Cd5SSe2Te2 (R3m)
functional: PET-MAD-S 1.6 (machine-learned potential)
elastic tensor component C44: 13.41 GPa
isotropic Poisson ratio (VRH): 0.345
longitudinal acoustic velocity (polycrystalline average): 3.438 km s⁻¹
vt (polycrystal): 1.671 km s⁻¹
θD^el: 178.9 K

NiAsP (Pca21)
functional: DFT (PBEsol)
remark: without LO-TO splitting
ω_max(Γ): 382 cm^-1